Computed values

Calculations on tetragonal intermetallic Ca5ZnIn4 (space group P4/mmm) with PET-OMat-S (machine-learned potential) (remark: doubtful: it relaxed to a cell whose proportions differ from the given one's by over 8%; without LO-TO splitting) yield a highest Γ-point phonon frequency of 169 cm⁻¹.

With PET-MAD-S 1.6 (machine-learned potential), we obtain for monoclinic hafnium tantalum niobium carbide (Hf3TaNb2C6) (space group C2/m) (remark: without LO-TO splitting) a highest Γ-point phonon frequency of 688 cm⁻¹.

Calculations on Cd2HgSeTe2 (space group Cmc21) with PET-OMat-S (machine-learned potential) (remark: without LO-TO splitting) yield a highest Γ-point phonon frequency of 168 cm⁻¹.

With PBEsol, we obtain for monoclinic cadmium mercury zinc sulfide (CdHg4ZnS6) (space group Cm) (remark: without LO-TO splitting) a highest Γ-point phonon frequency of 299 cm⁻¹.

Calculations on rhombohedral palladium gold tin antimonide (Pd3AuSn2Sb6) (space group R-3) with PBEsol (remark: without LO-TO splitting) yield a highest Γ-point phonon frequency of 194 cm⁻¹.

Calculations on tetragonal intermetallic Pd4Au3Al (space group I4/mmm) with PBEsol (remark: without LO-TO splitting) yield a highest Γ-point phonon frequency of 234 cm⁻¹.

With PBEsol, we obtain for rhombohedral intermetallic Ru2PtNiAl4 (space group R-3m) (remark: without LO-TO splitting) a highest Γ-point phonon frequency of 354 cm⁻¹.

Calculations on monoclinic Cd4HgS4Te (space group Cm) with PET-MAD-S 1.6 (machine-learned potential) (remark: without LO-TO splitting) yield a highest Γ-point phonon frequency of 289 cm⁻¹.

With SevenNet-0 (machine-learned potential), we obtain for monoclinic sodium titanium nickel sulfide (Na2TiNi2S4) (space group C2/m) (remark: without LO-TO splitting) a highest Γ-point phonon frequency of 305 cm⁻¹.

With PBEsol, we obtain for orthorhombic hafnium tungsten titanium oxide (HfWTi2O8) (space group Cmmm) (remark: without LO-TO splitting) a highest Γ-point phonon frequency of 715 cm⁻¹.

Calculations on tetragonal intermetallic ScPd5Ag2 (space group I4/mmm) with MACE-MPA-0 (machine-learned potential) (remark: without LO-TO splitting) yield a highest Γ-point phonon frequency of 200 cm⁻¹.

With PBEsol, we obtain for monoclinic intermetallic Pd4AuIn (space group C2/m) (remark: without LO-TO splitting) a highest Γ-point phonon frequency of 202 cm⁻¹.

With PET-OMat-S (machine-learned potential), we obtain for orthorhombic intermetallic YZn2Sn2 (space group Cmcm) (remark: without LO-TO splitting) a highest Γ-point phonon frequency of 177 cm⁻¹.

With PET-OMat-S (machine-learned potential), we obtain for Mg2CdHgSe4 (space group Cm) (remark: without LO-TO splitting) a highest Γ-point phonon frequency of 278 cm⁻¹.

With PET-OMat-S (machine-learned potential), we obtain for monoclinic tungsten boride (W4B3) (space group C2/m) (remark: without LO-TO splitting) a highest Γ-point phonon frequency of 739 cm⁻¹.

With PET-OMAD-S (machine-learned potential), we obtain for tetragonal intermetallic WRh2Cu (space group I4/mmm) (remark: without LO-TO splitting) a highest Γ-point phonon frequency of 234 cm⁻¹.

Calculations on tetragonal Cs2TiBr5I (space group I4mm) with PET-MAD-S 1.6 (machine-learned potential) (remark: without LO-TO splitting) yield a highest Γ-point phonon frequency of 244 cm⁻¹.

With PBEsol, we obtain for tetragonal intermetallic W2Al5 (space group P4/mbm) (remark: without LO-TO splitting) a highest Γ-point phonon frequency of 402 cm⁻¹.

Calculations on rhombohedral intermetallic Co3Cu2 (space group R-3m) with MEAM (force field) (remark: without LO-TO splitting) yield a highest Γ-point phonon frequency of 256 cm⁻¹.

With PBEsol, we obtain for tetragonal cobalt aluminum germanide (CoAlGe) (space group P4/nmm) (remark: without LO-TO splitting) a highest Γ-point phonon frequency of 362 cm⁻¹.

Calculations on orthorhombic cesium potassium silver antimonide (CsKAgSb) (space group Ama2) with PET-OMat-S (machine-learned potential) (remark: without LO-TO splitting) yield a highest Γ-point phonon frequency of 178 cm⁻¹.

With rVV10, we obtain for rhombohedral bismuth sulfide (Bi3S4) (space group R-3m) (remark: without LO-TO splitting) a highest Γ-point phonon frequency of 237 cm⁻¹.

With PBEsol, we obtain for MgAg2SiS4 (space group I-42m) (remark: without LO-TO splitting) a highest Γ-point phonon frequency of 496 cm⁻¹.

Calculations on tetragonal Ag2GaBS4 (space group I-4) with PET-MAD-S 1.6 (machine-learned potential) (remark: without LO-TO splitting) yield a highest Γ-point phonon frequency of 583 cm⁻¹.